TiAlN2 (space group I4_1/amd, #141), I_i center, secondary low-energy I kick-out site at N, 3 Al, 3 Ti and 11 N nearest neighbours, off-site N relaxation, 0.10 Å from the nearest ideal N site / r2SCAN / nearest I–Al separation: 2.39 Å / nearest I–Ti separation: 2.41 Å / nearest I–N separation: 2.77 Å
GaP, O_P center, charge -1, Cs symmetry, local vibrational mode: the only one / r2SCAN / ν_harm: 539 cm-1 / ω_harm (64-site cell, 1 k-point): 546 cm-1 / harmonic vibrational frequency with ¹⁸O substituted for ¹⁶O at the defect O atom: 511 cm-1
gaseous MoCl4(NCMe)2, name: bis(acetonitrile)tetrachloromolybdenum / binary-encounter-Bethe (BEB) theory on Hartree-Fock orbitals with an ωB97M-V threshold (remark: not checked against measurements; its ionization threshold is unsure) / Maxwellian electron-impact ionization rate coefficient at Te = 2 eV: 9.9e-16 m³/s
clean GaN(10-10) surface, reacted trisilylamine (split into H7NSi3 (on N) and 2 × H (on Ga)), at a coverage of 1.01/nm² / r²SCAN on r²SCAN+rVV10 geometries (remark: other products may be lower) / vacuum-level shift upon adsorption (vs. the adsorbate-free surface): -0.32 eV
amorphous In-Zn mixed oxide with a molar In-to-Zn ratio of 5:1, O atom (bonded to 4 In at 2.07 to 2.26 Å), quenched, defect-free, sample ID 3 / r2SCAN (remark: such values missed their lab check; a learned potential made the glass) / ¹⁷O quadrupolar coupling constant C_Q: -1.79 MHz / asymmetry parameter η of the electric field gradient tensor: 0.62
the reaction chd* → cyclo[CH2CHCHCHCHCH]* + H* on Rh(111) precovered with 3.0 PF3 per nm², 1.01 nm² cell, chd: 1,3-cyclohexadiene / harmonic transition-state theory on rev-vdW-DF2 (remark: this method missed its lab check on clean surfaces' barriers; any barrier to entering the layer is left out; the saddle is mainly another motion than the bond's breaking; may be too fast, as any rise to the separated fragments isn't counted) / log10(reaction probability per collision from the gas) at 300 °C, site blocking by the layer ignored: 0.0
Nb 5-atom cluster on the bare (001) face of tetragonal W2N (β-Mo2N-type), putative global minimum, unreacted with the surface / r²SCAN+rVV10 (remark: this method missed its lab check; rests on an intact structure that is metastable against reacting with the surface; the program warned about an electronic state; the slab's magnetism may be an artefact; the surface is metastable, as it has a lower form) / adatom detachment energy (one atom, final state an isolated adatom): 0.75 eV
Ge(100)-(2×1) with two H atoms per dimer, one at each end, C atom (in CH3; bonded to 3 H, and to Ge of the surface) of the adsorbed product of the step Ge-H* + AlMe2(OiPr) → Ge-Me* + AlHMe(OiPr), at a coverage of 0.78/nm² / PBEsol ΔSCF on r²SCAN+rVV10 geometries (remark: not checked against measurements; the product may have lower forms) / C 1s CLS (reference: C bonded to 3 H and Al in AlMe2(OiPr) gas): -1.00 eV
HfZrO4 (space group Pc), C on O's site next to La on Hf's site, polar orthorhombic phase, Hf and Zr in alternate (001) planes, charge 0, spin 1/2, on the O site with 2 Hf and 2 Zr at a mean 2.19 Å, about C1 symmetry, nucleus: O with 1 C at 1.40 Å, 1 Hf at 2.30 Å and 2 Zr at 2.30 Å, 1.4 Å from the atom with the most spin / DD-PBE0 on HSE06 geometries (remark: this charge is never the stable one) / a_iso(¹⁷O): -13.3 MHz / A_dip(¹⁷O) (A∥ = A_iso + 2A_dip): -22.6 MHz / e²qQ/h for ¹⁷O: -6.96 MHz / integrated spin magnetization in the atom's Voronoi volume: 0.134 electrons
Ru(CH3NC(CH3)NCH2)(Me-amd)(CO)2 adsorbed on Al/Ru-terminated RuAl(110), Me-amd: N,N'-dimethylacetamidinate / r²SCAN+rVV10//rev-vdW-DF2 (remark: the same calculation in rev-vdW-DF2 missed its lab check; the slab's lower magnetic state isn't used) / energy of formation from Ru(s), CH4(g), NH3(g), H2O(g) and H2(g): 9.86 eV
clean Al(100) surface, one impact of a neutral 25 eV Ar atom, normal incidence, impact line 1.06 Å from one top Al atom and 1.96 Å from another top Al atom, slab at 0 K, at peak force on the projectile / PBEsol on r²SCAN geometries (remark: not checked against measurements; one trajectory, not a mean) / potential energy relative to the slab at rest and the projectile at infinity: 8.48 eV
clean C54-TiSi2(001), surface Ti atom (bonded to 8 Si, and to Cl and Mo of the adsorbate; level with the adsorbate-free surface's top heavy atom) beside intact adsorbed MoOCl4, at a coverage of 0.64/nm² / PBEsol ΔSCF on r²SCAN+rVV10 geometries (remark: its lab check passed, but had no case like this; the thin slab distorts; the surface is metastable, as it has a lower form; partly dissociated, with a bond stretched by over 18%; at best metastable, as a reacted form is lower) / ΔBE(Ti 2p3/2) vs. the substrate peak: 0.64 eV